First-principles data

Crystal & Symmetry & System & Functional & Density of electronic states g(E) within roughly 0.4 eV on either side of the Fermi level [states/eV per atom] \\
\hline
GeSi3C3Sn & Pm & +1.5% uniaxial strain along [001] & PW91 & 0.098 \\
Hf3Ti2MoN6 & Pm & -2.4% biaxial strain in the (010) plane, other dimensions held & revTPSS & 0.360 \\